According to rev-vdW-DF2, the band of the O-H stretch of OH bonded to Si (2 modes per cell) at the reacting site before the step O-H* + Si(nPr)Cl3 → O-Si(nPr)Cl2* + HCl on amorphous SiO₂ with 4.1 OH/nm² (1.5 nm² supercell) (remark: not checked against measurements; one small patch, and a learned potential made the glass) has a surface-normal component of the infrared intensity per cell of 61 km/mol.
According to rev-vdW-DF2, the band of the O-H stretch of weakly hydrogen-bonded OH bonded to two Al (2 modes per cell) at the reacting site after the step O-H* + SiCl4 → O-SiCl3* + HCl on hydroxylated α-Al2O3(0001), with 15.3 bridging OH per nm² (1.4 nm² cell) (remark: not checked against measurements; the product may have lower forms) has a surface-normal component of the infrared intensity per cell of 160 km/mol.
At the PBEsol level, the band of the antisymmetric N-H stretch of weakly hydrogen-bonded NH2 bonded to Ga (6 modes per cell) on saturated GaN(10-10) with one Ga–NH₂ bond per topmost Ga and one N–H bond per topmost N (1.0 nm² supercell) (remark: not checked against measurements) shows a surface-normal component of the infrared intensity per cell of 1.0 km/mol.
According to r2SCAN+rVV10, the band of the wag of NH2 bonded to Hf and Si (one mode per cell) at the reacting site after the step N-H* + Hf(NMe2)4 → N-Hf(NMe2)3* + HNMe2 on β-Si₃N₄(0001) with NH₂ and NH coverages of 6.0 and 6.0 nm⁻² (1.5 nm² supercell) (remark: not checked against measurements; the product may have lower forms) has a surface-normal component of the infrared intensity per cell of 32 km/mol.
At the rev-vdW-DF2 level, the band of the Si-O stretch of O bonded to two Hf and Si (mixed with the skeletal bend at Si bonded to three C and O; one mode per cell) at the reacting site after the step O-H* + SiMe3(NMe2) → O-SiMe3* + HNMe2 on hydroxylated m-HfO₂(-111) with 2.3 terminal and 2.3 bridging OH groups per nm² (1.3 nm² supercell) (remark: not checked against measurements; the product may have lower forms) shows a surface-normal component of the infrared intensity per cell of 180 km/mol.
According to r2SCAN+rVV10, the band of the Si-Si stretch of SiH2 bonded to two Si (mixed with the Si-Si stretch of SiH3 bonded to Si; motion of the slab's own bonds; one mode per cell) at the reacting site after the step Si2H6(g) → Si2H5* + H* (at the two atoms of one dimer (bare Si and bare Si)) on Si(001)-(2×1):H surface (termination intact outside the sites involved) (2.4 nm² supercell) (remark: not checked against measurements; this method's intensities are noisy on Si and Ge, and weak ones by twofold or more; the product may have lower forms) has a surface-normal component of the infrared intensity per cell of 0.2 km/mol.
At the r2SCAN+rVV10 level, the band of the up-and-down vibration of H bonded to three Ru (mixed with the rock of CH3 bonded to O; one mode per cell) at the reacting site before the step OMe* + H* → MeOH (earlier: MeOH dissociates at a bond to H) on pristine Ru(0001) slab (1.0 nm² supercell) (remark: not checked against measurements) shows a surface-normal component of the infrared intensity per cell of 0.2 km/mol.
According to PBEsol, the band of the rock of CH3 bonded to C (mixed with the rock of CH2 bonded to C and N; the 3rd highest in wavenumber of 3 such; one mode per cell) at the reacting site after the step O-H* + Hf(NEtMe)4 → O-Hf(NEtMe)3* + HNEtMe on Ge(100)-(2×1), with one OH and one H on each dimer, and every OH on the same side of the row (1.3 nm² cell) (remark: not checked against measurements; the product may have lower forms; rough, from few k-points) has an IR intensity per cell summed over both in-plane directions of 2.4 km/mol.
At the r2SCAN+rVV10 level, the band of the bend of NH bonded to Al and Si (mixed with the Al-N stretch of NH bonded to Al and Si; symmetric Si-C stretch of CH3 bonded to Si; the lower in wavenumber of 2 such; one mode per cell) at the reacting site after the step N-H* + SiMe3(NMe2) → N-SiMe3* + HNMe2 on saturated AlN(10-10) with one Al–NH₂ bond per topmost Al and one N–H bond per topmost N (0.9 nm² supercell) (remark: not checked against measurements; the product may have lower forms; less sure, as it couples to atoms that were held) shows a surface-normal component of the infrared intensity per cell of 3.6 km/mol.
At the rev-vdW-DF2 level, the band of the Si-C stretch of CH3 bonded to Si (mixed with the rock of CH3 bonded to Si; 2 modes per cell) at the reacting site after the step O-H* + SiMe3(NMe2) → O-SiMe3* + HNMe2 on 4H-SiC(0001) passivated with one OH group per surface silicon (1.0 nm² supercell) (remark: not checked against measurements; an idealized termination; the product may have lower forms) shows a surface-normal component of the infrared intensity per cell of 0.2 km/mol.
At the PBEsol level, the band of the bend of OH bonded to three Zn (mixed with the wag of OH2 bonded to Zn; the lower in wavenumber of 2 such; 4 modes per cell) on hydroxylated wurtzite ZnO(10-10) slab bearing 3.0 terminal OH groups, 3.0 bridging OH groups and 3.0 H₂O molecules per square nanometer (1.3 nm² supercell) (remark: not checked against measurements) shows a surface-normal component of the infrared intensity per cell of 8.8 km/mol.